Q: What does GGA-PBE give for WNbSb2 (P-6m2)?
A: The D_calc is 10.45 g/cc, the mean nearest-neighbour distance is 2.769 angstrom, the unit cell dimension a is 3.580 angstrom, the lattice parameter c is 7.450 angstrom and the mean distance between the niobium site and the 6 closest atoms is 2.811 angstrom.

Task: estimate the GGA-PBEsol result for PbTi2NbO6 (P4/mmm) (remark: doubtful: it includes the strain energy of another functional's geometry).
Answer: E_form -2.28 eV/atom

Task: estimate the rev-vdW-DF2 result for GeSb2S4 (R3m, No. 160) (+1.5% biaxial strain parallel to (0001)).
Answer: volume per atom 23.5 Å³ per atom

Task: estimate the SevenNet-l3i5 (machine-learned potential) result for AlGa2P3 (I-4m2, No. 119) (+3% biaxial strain parallel to (001)).
Answer: volume per atom 21.4 Å³ per atom